Calculated properties

[PET-OMat-S (machine-learned potential)] Al₂CO [R3̄m, #166], +0.75% biaxial strain in the (10-10) plane: mean lattice thermal conductivity at 300 K = 9.665 W/(m K), lattice thermal conductivity across the c axis at 300 K = 10.33 W/(m K), lattice thermal conductivity along the c axis at 300 K = 8.335 W/(m K), mean lattice thermal conductivity at 300 K with a single isotope of each element = 9.674 W/(m K)
[PET-OMat-S (machine-learned potential)] BeCN₂ [I4̄2d, #122], at 6 GPa: mean lattice thermal conductivity at 300 K = 24.25 W/(m K), lattice thermal conductivity across the c axis at 300 K = 19.95 W/(m K), lattice thermal conductivity along the c axis at 300 K = 32.84 W/(m K), mean lattice thermal conductivity at 300 K with a single isotope of each element = 24.29 W/(m K)